First-principles data

The point defect Pt_i in romarchite (tin monoxide) was studied in DD-RSH-CAM (remark: an unsure finite-size correction; a lower state may be missing; spin-orbit coupling matters here, and is left out; less sure for a partly filled d or f shell; a charge may not be stable; the host's gap may be too wide; this method missed its lab check), where its ε(1+/0) − Ev equals 0.02 eV and its Ec − ε(1+/0) equals 0.54 eV.

Within r2SCAN ΔSCF on r2SCAN+rVV10 geometries, a C atom (in C8H13Pt; bonded to H and 2 C, and to Ir of the surface; one of 2 alike) of the adsorbed product of the step Pt(MeCp)Me3 → Pt(MeCp)Me2* + Me* on adsorbate-free Ir(111) (θ = 0.98 nm⁻²) (remark: not checked against measurements; the product may have lower forms) is found to have a core-level C 1s binding-energy shift (relative to C bonded to H, 2 C and Pt in gaseous Pt(MeCp)Me3, C-C 1.43 Å, C-Pt 2.33 Å, after adding the adsorbate-free surface's work function) of -0.78 eV, an initial-state part of the C 1s shift (relative to C bonded to H, 2 C and Pt in gaseous Pt(MeCp)Me3, C-C 1.43 Å, C-Pt 2.33 Å, after adding the adsorbate-free surface's work function) of 1.49 eV and a final-state (screening) part of the C 1s shift (relative to C bonded to H, 2 C and Pt in gaseous Pt(MeCp)Me3, C-C 1.43 Å, C-Pt 2.33 Å, after adding the adsorbate-free surface's work function) of -2.27 eV.

F_i–Cl_O in monoclinic zirconia (P2_1/c) (charge -1, spin 1/2, on the O site with 3 Zr at a mean 2.09 Å, about C1 symmetry, nucleus: Zr with 7 O at 2.04 to 2.35 Å and 1 Cl at 3.26 Å, 4.01 Å from the atom with the most spin) was studied in PBEsol on HSE06 geometries, where its atomic spin population (Voronoi partitioning) equals 0.038 electrons.

an SnS-type monolayer of SnGeTe2 (Ge and Te above, Sn and Te below) (optimized from a polar starting geometry) was studied in DFT (LDA) (remark: not checked against measurements), where its effective charge per metal atom averaged over the polar displacement equals 6.9 e.

perovskite (BaTiO3)_8 containing 4 Ba-site Sr and 4 Ti-site Zr (one SQS supercell relaxed to zero stress, P1 symmetry, pseudocubic a ≤ b ≤ c) was studied in PBEsol on r2SCAN+rVV10 geometries (remark: not checked against measurements), where its mean Born effective charge Z*aa of Ti equals 6.10 e, its mean Born charge of titanium in the b direction equals 5.89 e, its mean Born effective charge Z*cc of Ti equals 5.79 e, its mean Born effective charge Z*aa of Zr equals 6.35 e, its mean Born charge of zirconium in the b direction equals 6.32 e and its mean Born effective charge Z*cc of Zr equals 6.24 e.

The point defect Na_Al in tetragonal ordered In0.5Al0.5P (P-4m2) (atoms exchanged with reservoirs of the pure elements) was studied in hybrid DFT (HSE06) (remark: not checked against measurements), where its formation energy (EF = Eg/2) equals 2.57 eV, its energetically most favorable charge state, Fermi level halfway between VBM and CBM equals -2 e, its defect formation energy at the valence band maximum (q = +4) equals 3.48 eV, its defect formation energy at the valence band maximum (q = +2) equals 3.56 eV, its defect formation energy at the valence band maximum (q = 0) equals 3.88 eV and its defect formation energy at the valence band maximum (q = -1) equals 4.17 eV.

Within hybrid DFT (HSE06), hydrogen at an interstitial site near the junction of monoclinic-phase ZrO2(001) and amorphous SiO2 (site in a-SiO2 at 0.7 Å from interface no. 1, bound to 1 O in the +1 state and to 1 Si in the -1 state) (remark: one site in one model; one charge is only metastable; its depth differs with its charge; this method missed its lab check; includes rebonding) is found to have a vertical 0→+1 transition level above the VBM of monoclinic ZrO2 of 0.04 eV, a reorganization energy in the final charge state, q = 0 → +1 of 6.35 eV and a ΔQ (+1/0) of 12.6 amu^½ Å.

Within CCSD(T)//ωB97X-D3(BJ), the gas-phase dissociative ionization e⁻ + V(NMe2)2 → V(NMe2) + NMe2⁺ (rearranged) + 2 e⁻ (remark: not checked against measurements) is found to have a thermochemical threshold Eth(0 K) of 9.24 eV.

Within PBEsol ΔSCF on r2SCAN+rVV10 geometries, a C atom (in CH2O; bonded to 2 H and O, and to Pt of the surface) of the adsorbed product of the step OMe* → H2C=O* + H* (earlier: OMe is adsorbed alone) on bare Pt(111) (coverage 0.94 per nm²) (remark: not checked against measurements; the program warned about the relaxation's electronic state; the product may have lower forms) is found to have a core-level C 1s binding-energy shift (relative to C bonded to 3 H and O in gaseous MeOH, after adding the adsorbate-free surface's work function) of -2.01 eV.

The point defect Mo_Sn in rutile tin dioxide (P4_2/mnm) (charge +1, spin 1/2, about D2h symmetry, nucleus: Sn with 6 O at 2.06 to 2.11 Å, 3.73 Å from the atom with the most spin, mean of 4 alike) was studied in DD-PBE0 on HSE06 geometries, where its atomic spin population (Voronoi partitioning) equals 0.004 electrons.

A surface Al atom (bonded to 4 O, and to Cl of the adsorbate; 1.0 Å below the adsorbate-free surface's top heavy atom) beside intact adsorbed TiCl4 on bare amorphous Al2O3 substrate (θ = 0.90 nm⁻²) was studied in r2SCAN ΔSCF on r2SCAN+rVV10 geometries (remark: its lab check passed, but had no case like this; one small patch, and a learned potential made the glass; at best metastable, as a reacted form is lower), where its ΔBE(Al 2p3/2) vs. the substrate peak equals 0.54 eV, its Al 2p3/2 XPS shift due to initial-state effects, measured from the substrate's own peak equals 0.65 eV and its Al 2p3/2 final-state shift vs. the substrate line equals -0.11 eV.

interstitial H near the interface of SiO2 on relaxed Si0.75Ge0.25(001) (8.6 Å from interface 1 inside Si0.75Ge0.25, charge-dependent bonding: 2 Si at +1, 1 Si at -1) was studied in TASK (remark: one site in one model; a metastable level in HSE06; its depth differs with its charge; the same calculation in HSE06 missed its lab check), where its E(0/-1) − EV, with EV of Si0.75Ge0.25 equals 0.20 eV.

Within DFT (r2SCAN), a perfect crystal of fcc Cu (pulled normal to (001) at 0 K with the lateral lattice held and no shear, in its smallest cell, which allows no slip, tension positive) is found to have an axial stress at an applied strain of 0% of 0.0 GPa, an axial stress at an applied strain of 3% of 5.3 GPa, an axial stress at an applied strain of 6% of 10.1 GPa, an axial stress at an applied strain of 9% of 14.1 GPa, an axial stress at an applied strain of 12% of 17.3 GPa and an axial stress at an applied strain of 15% of 20.0 GPa.

Within r2SCAN molecular dynamics, one impact of a neutral 50 eV Ar atom on α-cristobalite SiO2(101) with 4.9 single silanols per nm², after adding 2.5 HCl per nm² (incident along the normal, on a line that passes 1.64 Å from O 0.3 Å below the top and 1.97 Å from H at the top, slab at 0 K, depths below the host's highest atom, negative above it) (remark: one trajectory, not a mean) is found to have a nearest-neighbor distance of the projectile at t = 26.1 fs of 1.89 Å, a nearest-neighbor distance of the projectile at t = 30.5 fs of 2.12 Å, a nearest-neighbor distance of the projectile at t = 40.1 fs of 1.55 Å, a nearest-neighbor distance of the projectile at t = 49.9 fs of 2.12 Å, a nearest-neighbor distance of the projectile at t = 106.9 fs of 2.04 Å and a nearest-neighbor distance of the projectile at t = 285.9 fs of 2.58 Å.

Interstitial H in zinc-blende AlAs (F-43m) (net spin 0 μB at charge +1 and 1 μB at charge 0) was studied in DD-r2SCAN (remark: one charge is never the lowest (negative U); one vibration describes it poorly; such values missed their lab check), where its S (q = +1, from the q = 0 geometry) equals 59, its effective mode energy in charge state +1, one-dimensional +1/0 configuration coordinate equals 30 meV, its S (q = 0, from the q = +1 geometry) equals 15 and its effective mode energy in charge state 0, one-dimensional +1/0 configuration coordinate equals 32 meV.

O on N's site next to Si on Al's site in wurtzite AlN (P63mc) (charge -1, spin 1/2, about Cs symmetry) was studied in hybrid DFT (HSE06), where its spin population summed over all Al atoms equals 0.42 electrons, its spin population summed over all N atoms equals 0.30 electrons, its spin population summed over all O atoms equals 0.02 electrons and its spin population summed over all Si atoms equals 0.26 electrons.